Calculated properties

| compound | space group | functional | near-Fermi-level density of states (DOS, window half-width ≈ 0.4 eV) [states/eV per atom] |
|---|---|---|---|
| HfMoCo4 | F-43m | GGA-PBE | 1.601 |